{"compound": "LaAu2", "space_group": "Imma", "method": "SevenNet-l3i5 (machine-learned potential)", "formation energy [eV/atom]": -0.83}
{"compound": "Fe3Co2Mn", "space_group": "P-3m1", "method": "DFT (PBEsol)", "density of states within about 0.2 eV of the Fermi level [states/eV per atom]": 0.969, "spin polarisation near the Fermi level [%]": 30.87, "largest spin moment on one atom [μB]": 2.584}
{"compound": "Mg6P3As", "space_group": "R-3m", "method": "DFT (PBEsol)", "lowest optical phonon at the zone centre (negative if imaginary) [cm⁻¹]": -50.93}
{"compound": "HfSeS", "space_group": "P-3m1", "system": "+3% equibiaxial strain in (0001)", "method": "PBE+D3(BJ)", "theoretical smallest direct gap [eV]": 1.047}
{"compound": "Ti6BSnSi", "space_group": "P-6", "method": "revPBE", "density of states within about 0.2 eV of the Fermi level [states/eV per atom]": 0.648}
{"compound": "Pt5Ni3Ge2Si6", "space_group": "Pm", "method": "DFT (PBE)", "volume [Å³/atom]": 14.7}
{"compound": "Ga2PAs", "space_group": "Pmn21", "system": "+2.4% strain along [010], no Poisson relaxation", "method": "HSE06@PBE", "theoretical smallest direct gap [eV]": 1.688, "lab value": "GaP0.5As0.5 (alloy, F-43m): smallest direct gap 2.04 eV (polycrystal, 1e+17 carriers per cm³, 300 K, electroreflectance)"}
{"compound": "TiTaW", "space_group": "Imma", "method": "DFT (PBEsol)", "volume [Å³/atom]": 16.6}
{"compound": "SiGe5N8", "space_group": "Pm", "system": "-3% biaxial strain in (010), no Poisson relaxation", "method": "DFT (PBEsol)", "mean distance to the nearest neighbour [Å]": 1.775, "shortest distance from Si to its first shell of neighbours [Å]": 1.700, "longest distance from Si to its first shell of neighbours [Å]": 1.756}
{"compound": "hexagonal Ni2In", "space_group": "P63/mmc", "method": "optB88-vdW", "remark": "doubtful: it includes the strain energy of another functional's geometry", "formation energy [eV/atom]": -0.03}
{"compound": "NaLaTi2O6", "space_group": "Pmm2", "system": "at 5 GPa", "method": "DFT (PBE)", "remark": "doubtful", "mean electron effective mass [m_e]": 0.56}
{"compound": "Sn2CSe6", "space_group": "C222", "method": "DFT (PBE)", "formation energy [eV/atom]": 0.24}